compound, system, theory, remark, Fermi energy relative to the Si VBM at which charge states 0 and -1 are equally stable [eV], Fermi energy relative to the Si VBM at which charge states 0 and -2 are equally stable [eV]
near-interface O interstitial in SiO2/Si(110), "depth 1.7 Å in Si (interface 1), bonded to 2 Si in charge state 0 and to 2 Si in charge state -2", TASK, one site in one model; one charge is only metastable; its rebonding leaves an atom further out short of a bond; the defect moves or rebonds away from this site; its depth differs with its charge; the same calculation in HSE06 missed its lab check, 3.92, 2.37